Calculated properties

According to r²SCAN+rVV10, a short-circuited Rh(111)/wurtzite Al0.86Sc0.14N(0001)/Rh(111) capacitor (8 cation planes thick, ordered alloy with zigzag chains of the rarer cation, fcc Rh strained to fit the film, abrupt single-domain model, planes counted from the interface that the polarization points away from) (remark: not checked against measurements) has a mean net Bader charge on the cations of cation layer 1 of 2.31 e, a mean net Bader charge on the cations of cation layer 2 of 2.32 e, a mean net Bader charge on the cations of cation layer 3 of 2.32 e, a mean net Bader charge on the cations of cation layer 4 of 2.32 e, a mean net Bader charge on the cations of cation layer 5 of 2.32 e and a mean net Bader charge on the cations of cation layer 6 of 2.32 e.

At the r2SCAN meta-GGA level, a Ga atom (bonded to 4 O; 3.56 Å from the defect) at an O vacancy (charge +2; the missing O was bonded to 2 In, 1 Ga and 1 Zn; nearest metals Zn at 2.2 Å, In at 2.3 Å, In at 2.3 Å, Ga at 2.9 Å and Ga at 3.2 Å) in amorphous 1:3:2 indium-gallium-zinc oxide (remark: such values missed their lab check; a learned potential made the glass; the sign means little, as η is near 1) shows a gallium-71 quadrupolar coupling C_Q of -17.7 MHz and an EFG asymmetry parameter η of 0.97.

At the harmonic transition-state theory on r²SCAN+rVV10//rev-vdW-DF2 level, the surface reaction Hf(NH2)I3(ads) → Hf(HI)(NH)I2(ads) on HfN(100) with Hf/N termination (remark: the same calculation in rev-vdW-DF2 missed its lab check on barriers) shows a log10 of the forward rate coefficient in s⁻¹ at 200 °C of -15.3, a log10 of the forward rate coefficient in s⁻¹ at 300 °C of -10.1, a log10 of the forward rate coefficient in s⁻¹ at 400 °C of -6.4 and a log10(k_rev/s⁻¹) at 300 °C of 9.2.

At the HSE06 (partly with r²SCAN force constants) + T-matrix level, the N interstitial in bixbyite diindium trioxide (space group Ia-3) (charge +3) (remark: not checked against measurements; the defect's scattering is probably a little low; a charged defect's resonance can depend on the cell's size; rough, as an atom is too loosely held to be harmonic) shows a first (lowest) phonon-scattering resonance frequency, from phase shifts, whether sharp or broad of 2.5 THz.

According to r²SCAN+rVV10//rev-vdW-DF2, AlCp adsorbed on Al/Ru-terminated RuAl(110) (remark: the same calculation in rev-vdW-DF2 missed its lab check; an adsorbate's ring lies on the surface, and has nearly left its metal; the slab's lower magnetic state isn't used) has a formation energy (against AlCp(g)) of -3.33 eV and a formation energy with Al(s), CH4(g) and H2(g) as reference states of 4.42 eV.

At the rev-vdW-DF2 level, the reaction CHCHCCHCHCHCC* → CHCHCCCHCHCC* + H* on Rh(100) (remark: a much lower path may exist) shows a r(C···H) of the scissile bond in the transition structure of 1.49 Å, a magnitude of the TS imaginary frequency with the slab atoms held fixed of 708 cm⁻¹, a net Bader charge on the adsorbate in the activated complex of -0.94 e and a zero-point vibrational energy correction to the forward reaction barrier of -0.21 eV.

At the r²SCAN on HSE06 geometries level, a pair made of the H interstitial and a N-on-O substitution in ferroelectric orthorhombic hafnium(IV) oxide (charge +1, spin 1/2, on the O site with 3 Hf at a mean 2.10 Å, about C1 symmetry, nucleus: Hf with 6 O at 2.03 to 2.25 Å and 1 N at 2.22 Å, 2.22 Å from the atom with the most spin) (remark: this charge is never the stable one; the electron may be partly the host's own; the isotropic part lacks core polarization) shows an A_iso(¹⁷⁷Hf) of -8.34 MHz and a ¹⁷⁷Hf anisotropic hyperfine parameter b (A∥ = a + 2b) of 0.76 MHz.

According to HSE06 hybrid DFT, Y on Hf's site next to interstitial H in HfZrO4 (space group Pc) (an ordered alloy, in its lowest form at each charge) (remark: not checked against measurements) has an ε(0/2-) − Ev of 4.03 eV, a pressure derivative of the (0/-2) level position above the valence-band maximum of 4 meV/GPa and a pressure coefficient of the energy separation from the (0/-2) level up to the CBM of 6 meV/GPa.

According to rev-vdW-DF2, the reaction Ni(tmeda)Cl2* → Ni(tmeda)Cl* + Cl* on Al/Ni-terminated NiAl(110) precovered with 5.5 C2H5 per nm² (1.64 nm² cell, tmeda: tetramethylethylenediamine) (remark: this method missed its lab check on clean surfaces' barriers; the layer has a lower arrangement that the search missed; the saddle has no imaginary mode on a rigid slab; the layer rearranges into a higher form than its reference, and a lower one may exist; the search may have missed a lower arrangement of the layer; it binds differently on the clean surface) has a TS energy shift, covered minus clean surface, gas-referenced of 0.86 eV.

At the DFT (PBEsol) level, monolayer SiGeS2 in the SnS structure, Si and S on top, Ge and S at the bottom (in a form with the cell's two metals shifted opposite ways, on the polar form's lattice) (remark: not checked against measurements; the gap closes away from the polar form, so it's sensitive to the k-mesh) shows a total energy minus that of the polar form of 278.07 meV per 4-atom cell.

According to HSE06 on r²SCAN geometries, an O atom (bonded to 2 Ga; 2.83 Å from the defect) at interstitial H (charge -1; as H on metal; nearest metals Ga at 1.5 Å, Ga at 2.7 Å, Ga at 2.8 Å, Ga at 3.2 Å and Zn at 3.4 Å) in amorphous Ga-Zn-O with Ga:Zn = 5:1 (remark: such values missed their lab check; a learned potential made the glass; usually not the lowest form at this charge) has a NQCC C_Q for ¹⁷O of 5.37 MHz.

According to RPBE//rev-vdW-DF2, Ta(CH3)2(NH)Cl2* dissociation into Ta(CH3)(NH)Cl2* + CH3* on the nitrogen-terminated (10-11) surface of ε-TaN (remark: this method puts whole depositions too far uphill) has a ΔE_rxn (species adsorbed separately) of -1.48 eV.

At the rev-vdW-DF2 level, the reaction Al(C2H5)* → Al* + C2H5* on Al/Cu-terminated η2-CuAl(001) (axes b < c < a) (remark: this method puts whole depositions too far uphill) shows a ΔE_rxn (species adsorbed separately) of -0.22 eV.

At the HSE06 (partly with r²SCAN force constants) + T-matrix and Boltzmann transport level, the Na interstitial in cubic diamond (carbon) (charge -1, no free-carrier scattering) (remark: the same calculation in r2SCAN missed its lab check on dopants that give free carriers; from a small supercell, whose images affect the defect strongly) shows a defect concentration for a 10% reduction in lattice thermal conductivity at room temperature of 1.1e+18 per cm³ and a defect concentration for a 50% reduction in lattice thermal conductivity at room temperature of 1.5e+19 per cm³.

At the HSE06 on r²SCAN geometries level, an O atom (bonded to 2 Ga and 1 Zn; 3.09 Å from the defect) at interstitial H (charge +1; as a hydroxyl; nearest metals Ga at 2.5 Å, Zn at 2.5 Å, Zn at 2.8 Å, Ga at 3.0 Å and Zn at 3.3 Å) in amorphous Ga-Zn-O with Ga:Zn = 1:2 (remark: such values missed their lab check; a learned potential made the glass; includes a lasting rearrangement of the glass) shows a NQCC C_Q for ¹⁷O of 6.09 MHz.

At the PBE0-D3(BJ)//ωB97X-D3(BJ) level, TaH(CH3O)4 + H2 → TaH2(CH3O)3 + CH3OH (gas-phase protonolysis) (remark: the same calculation in ωB97M-V missed its lab check on activation energies; the saddle lies below the separated products) shows a H(TS) − H(separated reactants) at 298 K on the singlet (S = 0) surface of 111.7 kJ/mol.

According to r2SCAN meta-GGA, cubic BN (F-43m) doped with Ge on 6.25% of the B sites (5.3×10²¹ cm⁻³) (periodic array of neutral dopants, at the undoped r2SCAN lattice, site symmetry -43m) (remark: not checked against measurements) has an average first-shell distance around germanium of 1.761 Å, a Ge off-centering distance of 0.00 Å and a mean nearest-neighbour distance at the substitution site in the pristine host of 1.563 Å.

According to HSE06 (partly with r²SCAN force constants) + T-matrix and Boltzmann transport, a Re-on-Mg substitution in rock-salt magnesium monoxide (charge -1, no free-carrier scattering, 1e20 defects/cm³) (remark: the same calculation in r2SCAN missed its lab check on dopants that give free carriers; the defect's scattering is probably a little low) has an average rate of phonon scattering by defects at 2 THz of 7.1 ns⁻¹, an average rate of phonon scattering by defects at 3 THz of 69 ns⁻¹, an average rate of phonon scattering by defects at 4 THz of 400 ns⁻¹, an average rate of phonon scattering by defects at 6 THz of 190 ns⁻¹, an average rate of phonon scattering by defects at 8 THz of 120 ns⁻¹ and an average rate of phonon scattering by defects at 12 THz of 140 ns⁻¹.

According to r²SCAN on r²SCAN+rVV10 geometries, a surface Ti atom (bonded to 5 O, and to F of the adsorbate; 0.8 Å below the adsorbate-free surface's top heavy atom) beside intact adsorbed hexafluoroacetylacetone (enol) on pristine anatase TiO2(101) (coverage 0.86 per nm²) (remark: at best metastable, as a reacted form is lower) has a Ti Bader charge (ground state) of 2.28 e.

According to optB88-vdW//rev-vdW-DF2, chd adsorbed on Mo(110) precovered with 2.3 acac per nm² (1.75 nm² cell, acac: acetylacetonate, chd: 1,3-cyclohexadiene) (remark: the same calculation in rev-vdW-DF2 missed its lab check on clean surfaces; the layer has a lower arrangement that the search missed) has an adsorption energy, with more negative values meaning stronger binding of -1.30 eV.

At the binary-encounter-Bethe (BEB) theory on G0W0 levels//ωB97X-D3(BJ) level, gaseous SeMe(CF3) (name: methyl(trifluoromethyl)selenium) (remark: not checked against measurements) shows a total cross section for ionization by electron impact at 70 eV of 11.5 Å², a total cross section for ionization by electron impact at 100 eV of 11.6 Å², a total cross section for ionization by electron impact at 200 eV of 9.84 Å², a total cross section for ionization by electron impact at 500 eV of 6.11 Å² and a total cross section for ionization by electron impact at 1000 eV of 3.80 Å².

According to HSE06 on r²SCAN geometries, interstitial Ti at the perfect screw dislocation in Si (elemental silicon) (space group Fd-3m) (Burgers vector 1/2⟨110⟩, line along ⟨110⟩, core structure: glide set, reconstructed with a double period, one defect per 15.4 Å of line) (remark: the same calculation in r2SCAN missed its lab check) has a defect–dislocation binding energy at EF = EV + 0.22 eV, positive for attraction of 0.43 eV and a defect–dislocation binding energy at EF = EV + 0.95 eV, positive for attraction of 0.78 eV.

According to ωB97M-V/SMD//B3LYP-D4, the aqueous cleavage of the Si-O bond of Si(OH)-O at a bridgehead of the cage Si(OSiH2O)3SiH (a cluster model of SiO2) by water (helped by H3PO4) (3 further explicit waters, etchant at 1 mol/L, associative path) (remark: this method missed its lab check) has a free energy of activation ΔG_act (25 °C, max. rise from reactants or any prior minimum) of 88.2 kJ/mol, a log10(k_Eyring/s⁻¹) per bond at 25 °C with 1 mol/L etchant of -2.7 and a log10 k_Eyring (second order, per bond, k in L mol⁻¹ s⁻¹, dilute limit, 25 °C) of -2.7.

At the HSE06 at r²SCAN's lattice level, a pair made of an O vacancy and a Si-on-La substitution in hexagonal lanthanum sesquioxide (space group P-3m1) (charge +3, at a 4-fold site of O, 6-fold site of O and a 4-fold site of O, C1 symmetry) shows an average distance between the defect Si atom and 4 neighboring O atoms of 1.663 Å.